RPBE ΔSCF on r2SCAN+rVV10 geometries predicts that a surface Ir atom (bonded to H and 9 Ir, and to C of the adsorbate; 1.1 Å below the adsorbate-free surface's top heavy atom) beside reacted Ta(NMe2)5 (split into C10H28N5Ta (on Ir and O) and 2 × H (on Ir)) on Ir(111), with a quarter layer of O in fcc hollows (2×2) (coverage 0.98 per nm²) (remark: its lab check passed, but had no case like this; other products may be lower) has an Ir 4f7/2 BE (vs. E$_{F}$, one-point calibration to experiment) of 60.26 eV and an Ir 4f7/2 chemical shift referenced to the substrate's own Ir 4f7/2 line of -0.54 eV.